Calculated properties

Crystal, Symmetry, Case, Functional, Remark, Result, experiment
CsKNa10As4, C2/m, -, MACE-MPA-0 (machine-learned potential), -, formation energy -0.37 eV/atom, -
Sn4Ge4SeSTe6, Pm, -, DFT (r2SCAN), -, calculated band gap 0.31 eV, -
NbMoS4, Cm, -, rev-vdW-DF2, -, formation energy -1.12 eV/atom, -
In4GaP5, I-4m2, "(100) slab, 6.1 Å film", vdW-DF2, -, ionization energy 5.49 eV, -
MgAu2Ga, P6_3/mmc, "(10-10) slab, 3.8 Å film", r²SCAN+SOC, doubtful: it includes the strain energy of another functional's geometry, surface energy 1.30 J/m2, -
TiCrIr6, P-6m2, "neutral chromium antisite on the iridium site (Cr_Ir) (site 1 of 2), 24-atom cell, from the pure elements", optPBE-vdW, doubtful: it includes the strain energy of another functional's geometry, formation energy 0.45 eV, -
RhMnSe4, P2/m, "free-standing 2D crystal, 1 layer", PET-OMat-S (machine-learned potential), doubtful: it includes the strain energy of another functional's geometry, formation energy -0.41 eV/atom, -
Ag5Al, Pmmn, "zinc at the aluminum position (Zn_Al), 1 in 4", hybrid DFT (HSE06), -, density of states within about 0.4 eV of the Fermi level 0.253 states/eV per atom, -
HfZr4Ag, P4/mmm, "(110) surface, 8.8 Å film", HISS, -, calculated band gap 0.00 eV, -
InBi4Te7, P-3m1, -, r²SCAN+SOC, doubtful: it includes the strain energy of another functional's geometry, formation energy -0.21 eV/atom, -
Fe4PtPd3, Pmma, "neutral Fe vacancy (site 2 of 2), 32-atom cell, from the pure elements", DFT (r2SCAN), doubtful: it includes the strain energy of another functional's geometry, formation energy 1.14 eV, -
HfZrSSe3, P2/m, -, rVV10, -, calculated widest gap near the Fermi level 0.245 eV; calculated gap between filled and empty levels 0.245 eV, -
BeCdSe2, Pna2_1, -, DFT (LDA), -, hole mass (harmonic mean over directions) 0.388 m_e, -
Ba2MgAu6Al, R-3m, -, DFT (PBEsol), -, lattice constant a 6.858 Å; lattice constant c 18.03 Å, -
ZnTa2O6, P4_2/mnm, "silver at the tantalum position (Ag_Ta), 1 in 8", hybrid DFT (HSE06), -, calculated widest gap near the Fermi level 2.453 eV; calculated gap between filled and empty levels 1.360 eV, undoped ZnTa2O6 (Pbcn): band gap = 4.36 eV
In2Al2Te5S, Cm, -, evGW0@r²SCAN, -, calculated band gap 1.21 eV, -
La5Pb3S, P6_3/mcm, "gallium at the lead position (Ga_Pb), 1 in 12", DFT (PBEsol), -, density of states within about 0.4 eV of the Fermi level 0.826 states/eV per atom, -
Ir2RhCo3, P3m1, "(11-20) slab, 5.3 Å film", DFT (PBEsol), -, surface energy 2.89 J/m2, -
Na2CrO4, I-42m, "(100) slab, 13.8 Å film", DFT (LDA), -, electron affinity 4.25 eV, -
Nb3Ru, Pm-3n, -, DFT (PBEsol), -, density of states within about 0.4 eV of the Fermi level 0.768 states/eV per atom, -
CuO, P4_2/mmc, "vanadium at the copper position, 1 in 16", r²SCAN+D3(BJ), "doubtful: the cells may be in different spin or electronic states, so their differences needn't come from the stated change", density of states within about 0.4 eV of the Fermi level 0.215 states/eV per atom, -
CaNi4Al8, C2/m, "neutral aluminum-site vacancy (V_Al) (10-fold site), 26-atom cell", r²SCAN+rVV10, -, density of states within about 0.4 eV of the Fermi level 0.401 states/eV per atom, -
ilmenite-type ZnTiO3, R-3, "V substituting for Zn, 7.14% V", PBEsol+DMFT, -, largest lasting moment of a d shell in the paramagnet 2.901 μB; largest instantaneous moment of a d shell 3.004 μB, -
IrNiSe4, C2/m, "sulfur at the selenium position (S_Se) (next to 2 Ir and 1 Ni), 1 in 24", rVV10, -, density of states within about 0.4 eV of the Fermi level 0.526 states/eV per atom, -